CaNb2O4(100) with a NiB(010) overlayer / r2SCAN+rVV10 (remark: this method failed a lab check: work of separation) / work of separation 1.65 J/m²
NbFeSb(110) with an Ag(110) overlayer / r2SCAN+rVV10 / shortest distance across 2.57 Å / interface dipole -0.0187 eV
CH/ZrS2 heterobilayer / r2SCAN+rVV10 with HSE06 band edges (remark: unreliable, as it has next to no gap) / electron barrier from the lower sheet into the upper 3.43 eV
cubic TaN(100) with an YNi2(100) overlayer / r2SCAN+rVV10 / work of separation 2.58 J/m² / shortest distance across 1.99 Å / contact potential 0.809 eV
AgInS2(110) with an orthorhombic SrZrO3(001) overlayer / r2SCAN+rVV10 / work of separation 1.19 J/m² / shortest distance across 2.11 Å / interface dipole -1.08 eV
MnAl3 (Pnma), partner: Zn(0001) / DFT (r2SCAN) / work of adhesion to Zn(0001) by r2SCAN 1.12 J/m² / wetting ratio with Zn(0001) by r2SCAN 1.437 / energy of the interface with Zn(0001) by r2SCAN 0.33 J/m²
Ba2ZnSb2(010) with a Ta(100) overlayer / r2SCAN+rVV10 / shortest distance across 2.90 Å / interface dipole 1.36 eV
ZnSiN2(010) on a Ca2Al2O5(010) substrate / r2SCAN+rVV10 with HSE06 band edges / valence offset (film less substrate) 0.353 eV / conduction offset (film less substrate) -0.0558 eV
cubic CdSe(100) with a VP(10-10) overlayer / r2SCAN+rVV10 (remark: this method failed a lab check: work of separation) / work of separation 1.31 J/m²
Im-3m Li(100) on Fm-3m TbAs(100) / r2SCAN+rVV10 / work of separation 1.05 J/m² / shortest distance across 2.42 Å / contact potential -0.889 eV
MoTe2/In2Se3-oct heterobilayer / HSE06 with r2SCAN's spin-orbit shift (remark: unreliable, as it has next to no gap) / calculated lower sheet's gap 1.50 eV / calculated upper sheet's gap 1.37 eV
1L phosphorene supported on Sn(101) / r2SCAN+rVV10 with HSE06 band edges (remark: this method failed a lab check: a barrier's change between two contacts, against spectra) / electron barrier 0.431 eV / hole barrier 1.09 eV
Si2N2O(110) with a BaWO4(101) overlayer / r2SCAN+rVV10 / work of separation 1.31 J/m² / shortest distance across 1.65 Å / interface dipole -2.20 eV
Cu2CdGeSe4(001) with a cubic GeTe(100) overlayer / r2SCAN+rVV10 / work of separation 0.551 J/m² / shortest distance across 2.83 Å / interface dipole -0.281 eV
LiAlGe(110) with a MgF2(110) overlayer / r2SCAN+rVV10 / work of separation 0.482 J/m² / shortest distance across 1.82 Å / interface dipole 0.119 eV
Bi2Se3O10(100) with a SrSn(010) overlayer, lattice match 2 / r2SCAN+rVV10 / shortest distance across 2.35 Å / interface dipole -3.14 eV
SrCN2(11-20) with a ZnWO4(010) overlayer / r2SCAN+rVV10 / work of separation 0.960 J/m² / shortest distance across 1.92 Å / interface dipole 1.20 eV
cubic CdS(110) with a NbAs2(001) overlayer / r2SCAN+rVV10 / shortest distance across 2.42 Å / interface dipole -0.561 eV
CaGe2O5(100) on a rhombohedral Al2O3(01-12) substrate / r2SCAN+rVV10 with HSE06 band edges / valence offset (film less substrate) -0.746 eV / conduction offset (film less substrate) -4.27 eV
MoTe2/ZrSeS heterobilayer / HSE06 with r2SCAN's spin-orbit shift / calculated lower sheet's gap 1.38 eV / calculated upper sheet's gap 1.37 eV
K2PdCl6(111) on a Si(111) substrate / r2SCAN+rVV10 with HSE06 band edges / valence offset (film less substrate) -0.833 eV / conduction offset (film less substrate) 0.189 eV
In0.875Ga0.125As/In0.8125Al0.0625Ga0.125As heterojunction on a (001) AlSb substrate / HSE06 with spin–orbit coupling / electron barrier from the first layer into the second 0.0779 eV / hole barrier from the first layer into the second 0.0164 eV / calculated first layer's gap 0.119 eV / calculated second layer's gap 0.214 eV
ZrPtGe(101) with a Mg(10-10) overlayer / r2SCAN+rVV10 / work of separation 2.55 J/m² / shortest distance across 2.59 Å / contact potential -0.973 eV
K(110) on ZrO2(101) (tetragonal zirconia structure) / r2SCAN+rVV10 / spacing 2.33 Å